First-principles data

| Compound | System | Method | Remark | Result |
|---|---|---|---|---|
| hydroxylated m-HfO2(-111) with terminal and bridging OH coverages of 2.3 and 2.3 nm⁻² | C atom (bonded to O, and to Hf of the surface) of intact adsorbed CO, adsorbed at an areal density of 0.76/nm² | r2SCAN ΔSCF on r2SCAN+rVV10 geometries | not checked against measurements; less sure, as electrons probably drifted into a level that the hole pulls down | core-level C 1s binding-energy shift (relative to C bonded to O in gaseous CO) -2.81 eV; final-state (screening) part of the C 1s shift (relative to C bonded to O in gaseous CO) -3.60 eV |
| a-SiO2 with OH coverage of 4.1 nm⁻² | C atom (in C3H9OSi; bonded to 3 H and O) of the adsorbed product of the step O-H* + SiMe3(OMe) → O-SiMe2(OMe)* + CH4, adsorbed at an areal density of 0.69/nm² | r2SCAN ΔSCF on r2SCAN+rVV10 geometries | not checked against measurements; one small patch, and a learned potential made the glass; the surface is metastable, as it has a lower form; the product may have lower forms | core-level C 1s binding-energy shift (relative to C bonded to 3 H and O in gaseous SiMe3(OMe)) 0.07 eV; initial-state part of the C 1s shift (relative to C bonded to 3 H and O in gaseous SiMe3(OMe)) 0.83 eV; final-state (screening) part of the C 1s shift (relative to C bonded to 3 H and O in gaseous SiMe3(OMe)) -0.76 eV |
| Ru(0001), with a quarter layer of O in hcp hollows (2×2) | C atom (bonded to N and 3 C) of intact adsorbed tBuNH2, coverage 0.99 per nm² | PBEsol ΔSCF on r2SCAN+rVV10 geometries | not checked against measurements; the hole is probably overscreened in this small cell | core-level C 1s binding-energy shift (relative to C bonded to N and 3 C in gaseous tBuNH2, after adding the adsorbate-free surface's work function) -0.23 eV |
| H/Si(100)-(2×1) (1 ML, one H per dimer atom) | C atom (in C5H3F6O2; bonded to H and 2 C) of reacted hexafluoroacetylacetone (enol) (turned into C5H3F6O2 (with H from the slab, on Si)), adsorbed at an areal density of 0.85/nm² | r2SCAN ΔSCF on r2SCAN+rVV10 geometries | not checked against measurements; other products may be lower | core-level C 1s binding-energy shift (relative to C bonded to H and 2 C in gaseous Hhfac) -2.32 eV; initial-state part of the C 1s shift (relative to C bonded to H and 2 C in gaseous Hhfac) -0.95 eV; final-state (screening) part of the C 1s shift (relative to C bonded to H and 2 C in gaseous Hhfac) -1.37 eV |